Formula & Space group & Case & Theory & Remark & Result \\
\hline
MgO & Fm$\bar{3}$m & $\mathrm{Na_{Mg}}$–$\mathrm{N_{O}}$ complex, charge +1, spin 1/2, about Cs symmetry, nucleus: Mg with 5 O at 1.93 to 2.15 Å and 1 N at 1.97 Å, 1.97 Å from the atom with the most spin & DD-PBE0 on HSE06 geometries & this charge is never the stable one; the isotropic part lacks core polarization & isotropic hyperfine constant a(²⁵Mg) 2.49 MHz; axial component b of the ²⁵Mg hyperfine tensor (A$_∥$ = A$_{iso}$ + 2b) -0.30 MHz \\
cubic Y$_2$O$_3$ & - & $\mathrm{V_{Y}}$–$\mathrm{Ge_{Y}}$ complex, charge -2, on the Y site with 6 O at 2.28 Å and the Y site with 6 O at 2.25 to 2.33 Å, atom: Ge with 4 O at 1.76 to 1.82 Å, part of the defect & PBEsol ΔSCF on r2SCAN geometries & such values missed their lab check & Ge 2p core-level binding energy shift relative to substitutional Ge on the Y site in charge state +1 -0.78 eV \\
amorphous In-Ga oxide (In:Ga = 1:2) & - & Ga atom (bonded to 4 O; 2.69 Å from the defect) at interstitial H (charge -1; as H on metal; nearest metals Ga at 1.6 Å, In at 2.5 Å, Ga at 2.7 Å, Ga at 2.8 Å and In at 3.5 Å) & LAK on r2SCAN geometries & such values missed their lab check; a learned potential made the glass; usually not the lowest form at this charge; includes a lasting rearrangement of the glass & ⁷¹Ga quadrupole coupling C_Q (eQV_zz/h) 27.5 MHz \\
HfSiO4 & I41/amd & F on O's site next to Y on Hf's site, charge +1, spin 1/2, about Cs symmetry, nucleus: Si with 4 O at 1.60 to 1.69 Å, 1.69 Å from the atom with the most spin & PBEsol on HSE06 geometries & the isotropic part lacks core polarization & ²⁹Si isotropic hf coupling (A$_{xx}$ + A$_{yy}$ + A$_{zz}$)/3 15.8 MHz; anisotropic part b of the silicon-29 hyperfine interaction (where A∥ = a + 2b) 0.34 MHz \\
hydroxylated anatase TiO$_2$(001) at a terminal OH coverage of 4.7 nm⁻² & - & C atom (in C7H18NSi, which has no bond to the surface; bonded to 2 H and 2 C; one of 2 alike) of reacted trimethyl(pyrrolidino)silane (turned into C7H18NSi (with H from the slab, with no bond to the surface)), coverage 0.78 per nm² & r2SCAN+rVV10 & the real surface's full reconstruction is left out; other products may be lower & carbon–hydrogen bond length 1.09 angstrom; smallest bonded C–C distance 1.52 angstrom; longest C–C bond length 1.53 angstrom; height above the topmost non-hydrogen atom of the adsorbate-free surface 1.9 angstrom \\
Ge$_3$N$_4$ & P6$_3$/m & β-Si3N4-type structure, in shear on (01-10) along [0001], other stresses relaxed & DFT (r2SCAN) & - & deformation energy (21% strain in shear) 113.5 meV/atom; deformation energy (22.8% strain in shear) 131.3 meV/atom \\
an O vacancy with added 2 H near the interface of Al2SiO5 on GaN(0001) & - & 0.8 Å into the amorphous Al2SiO5 from interface 1, the Ga face, (0001), of GaN against Al2SiO5 & HISS & one site in one model; a lower structure may be missing; the passivant doesn't stay bonded at the defect; its depth differs with its charge; not checked against measurements & E$_b$(2 H), free-atom reference, positive if bound, E$_F$ at E$_V$(GaN) 9.45 eV \\
RuAl & Pm$\bar{3}$m & randomly distributed Ag_Ru substitutional defects, 2.8 per 100 lattice sites, or 6% of the Ru sites, atoms at rest, averaged over directions & LDA + Kubo-Greenwood on PBEsol geometries & - & residual resistivity ρ$_0$ 10.8 micro-ohm cm; specific residual resistivity of the defects ρ$_0$/c 3.8 μΩ cm per % of sites \\
elementary step Mo(CO)6* → Mo(CO)5* + CO* on the Si-terminated tetragonal MoSi2(112) slab bearing 19.4 Mo per nm² & - & 1.65 nm² of surface per periodic cell & harmonic transition-state theory on rev-vdW-DF2 & this method missed its lab check on clean surfaces' barriers; an adsorbed state may be short-lived; only an estimate, as no saddle converged; may be too fast, as any rise to the separated fragments isn't counted & decadic logarithm of the forward rate coefficient in s⁻¹ at 200 °C 13.0; decadic logarithm of the forward rate coefficient in s⁻¹ at 300 °C 12.9; decadic logarithm of the forward rate coefficient in s⁻¹ at 400 °C 12.8 \\
V$_2$AlC & P6$_3$/mmc & $\mathrm{Rh_{V}}$ center & DFT (r2SCAN) & not checked against measurements & Rh impurity formation energy, referenced to bulk Rh and bulk V 1.26 eV \\
the reaction PtF6* + Si* → PtF5* + SiF* on Pt(111) & - & - & harmonic transition-state theory on optB88-vdW//rev-vdW-DF2 & the same calculation in rev-vdW-DF2 missed its lab check on barriers; the saddle is only one stage's, and another may be higher; a lower minimum lies just before the saddle; DFT didn't follow the whole path & log10 of the forward rate constant in s⁻¹ at 200 °C, per site at unit coverages 13.0; log10 of the forward rate constant in s⁻¹ at 300 °C, per site at unit coverages 13.1; log10 of the forward rate constant in s⁻¹ at 400 °C, per site at unit coverages 13.1 \\
substitutional OH$_2$ on the S site in a freestanding 2H-MoS$_2$ monolayer & - & - & hybrid DFT (HSE06) & the same atoms are lower as another defect; a lower bound, as the guest's own compounds aren't counted; not checked against measurements & neutral formation energy, Mo-rich, with O from O$_2$ gas and H from H$_2$ gas -0.77 eV; neutral formation energy, S-rich, with O from O$_2$ gas and H from H$_2$ gas 0.69 eV \\
AlN, layered hexagonal, buckling suppressed by constraint, cation-site dopants Ca (12.5%) and Sn (12.5%) & - & stress-free, one quasi-random Al36Ca6Sn6N48 cell & r2SCAN+rVV10 & - & effective coordination number of aluminum 4.3; mean bond distance of Al to its bonded neighbours 1.958 angstrom; effective coordination number of tin 4.7; mean bond distance of Sn to its bonded neighbours 2.098 angstrom; effective coordination number of calcium 4.9; mean bond distance of Ca to its bonded neighbours 2.253 angstrom \\
monoclinic (P21/c) HfO2 with Sc on 6.25% of the cation sites and V on 6.25% of the cation sites & - & stress-free, one quasi-random Hf28Sc2V2O64 cell & r2SCAN+rVV10 & - & density (ρ) 9.484 g/cc; ω$_{eff}$ of the polar phonons 321 cm⁻¹ \\
m-WO$_3$(001) (clean) & - & reaction N2H4 → NHNH2* + H* (dissociative adsorption), 1.08 nm² cell & r2SCAN+rVV10 & not checked against measurements; charge probably enters the slab's conduction band, so it's sensitive to the k-mesh and method & product energy referenced to the separated reactants -0.67 eV \\
monoclinic ZrO2 & P21/c & Ir on Zr's site, net spin 1 μB at charge -4 and 0 μB at charge -5 & DFT (r2SCAN) & it has rearranged away from the named sites; one charge is never the lowest (negative U); the host also self-traps holes; such values missed their lab check & PL FWHM (0 K, hole capture, initial charge -5) 0.46 eV \\
(101) surface of α-cristobalite SiO$_2$ with 4.9 Q³ silanols/nm² & - & band of the rock of NH2 bonded to N (mixed with the bend of NH bonded to Mo and N; one mode per cell) at the reacting site after the step O-MoCl4* + N2H4 → O-MoCl3(NHNH2)* + HCl (earlier: MoCl5 binds at O-H and loses Cl as HCl), 1.6 nm² cell & r2SCAN+rVV10 & such values missed their lab check in r2SCAN+rVV10; the product may have lower forms & harmonic frequency 1221 cm⁻¹; harmonic band position after H → D exchange 890 cm⁻¹ \\
vacant oxygen site near the boundary between amorphous Al$_2$O$_3$ and the ($\bar{2}$01) face of β-phase Ga$_2$O$_3$ & - & 1.4 Å into the amorphous Al2O3 from interface 1 & hybrid DFT (HSE06) & one site in one model; a lower structure may be missing; this method missed its lab check & defect transition energy (+2/0) measured upward from the top of the β-Ga$_2$O$_3$ valence band 3.83 eV \\
amorphous In-Ga oxide (In:Ga = 2:1) & - & In atom (bonded to 6 O at 2.14 to 2.46 Å), defect-free, quenched sample 6 & r2SCAN with semicore states & such values missed their lab check, which had only other elements; a learned potential made the glass & ¹¹⁵In NQCC (C_Q) -194 MHz \\
amorphous 2:1:3 indium-gallium-zinc oxide & - & Zn atom (bonded to 4 O; 3.86 Å from the defect) at an O vacancy (charge +2; the missing O was bonded to 2 In and 2 Zn; nearest metals Zn at 1.8 Å, In at 2.6 Å, Zn at 2.6 Å, In at 2.7 Å and In at 3.4 Å) & DFT (r2SCAN) & such values missed their lab check; a learned potential made the glass; includes a lasting rearrangement of the glass & nuclear quadrupole coupling constant C_Q of ⁶⁷Zn 23.1 MHz; EFG asymmetry parameter η 0.28 \\
TiAl & P4/mmm & unsupported (111) film with a thickness of 1.85 nm, made, indices of the four-atom cell, 8 atomic layers & DFT (r2SCAN) & magnetic here, unlike the bulk, perhaps spuriously & geometry-optimised interlayer separation (layers 1 and 2 from the top) 2.305 angstrom; geometry-optimised interlayer separation (layers 2 and 3 from the top) 2.313 angstrom; geometry-optimised interlayer separation (layers 3 and 4 from the top) 2.316 angstrom \\
ligand-exchange reaction SiH$_2$(CH$_3$)[N(CH$_3$)$_2$] + SiH$_4$ → SiH$_3$N(CH$_3$)$_2$ + SiH$_3$CH$_3$ in the gas phase & - & - & transition-state theory with Eckart tunneling on ωB97M-V//ωB97X-D3(BJ) & not checked against measurements & log10 of the bimolecular rate constant in cm³/(molecule·s) at 100 °C (high-pressure limit) -51.3; log10 of the bimolecular rate constant in cm³/(molecule·s) at 200 °C (high-pressure limit) -43.5; log10 of the bimolecular rate constant in cm³/(molecule·s) at 300 °C (high-pressure limit) -38.3; log10 of the bimolecular rate constant in cm³/(molecule·s) at 400 °C (high-pressure limit) -34.7 \\
near-interface C_O plus H in an a-SiO$_2$/a-InGaZnO$_4$ stack & - & 6.4 Å into the amorphous InGaZnO4 from interface 2 & hybrid DFT (HSE06) & one site in one model; its depth differs with its charge & total spin magnetization in charge state +4 1 μ_B; Hirshfeld spin population of the most spin-polarized atom, Ga, charge state +4 0.39 μ_B \\
amorphous Ga-Zn oxide (Ga:Zn = 1:1) & - & Ga atom (neighbours O at 1.84, 1.85 and 1.89 Å; nearest metal Zn at 2.94 Å; 1.62 Å from the defect) with the most spin in its sphere at an O vacancy with one H 3.2 Å away (charge 0; as H on metal; the missing O was bonded to 2 Ga and 1 Zn; the metals nearest to the vacant site are Ga at 1.6 Å, Zn at 1.7 Å, Zn at 2.6 Å, Ga at 3.1 Å and Ga at 3.2 Å) & DFT (r2SCAN) & not checked against measurements; a learned potential made the glass; this method's Ga and In couplings were 30 to 70% too small in two measured radicals; the isotropic part lacks core polarization; this form is never the stable one in HSE06 & Ga-69 isotropic HFCC 1946 MHz; ⁶⁹Ga hyperfine tensor eigenvalue closest to zero 1870 MHz; ⁶⁹Ga hyperfine principal value (intermediate in magnitude) 1872 MHz; principal ⁶⁹Ga hyperfine coupling constant of largest magnitude 2097 MHz \\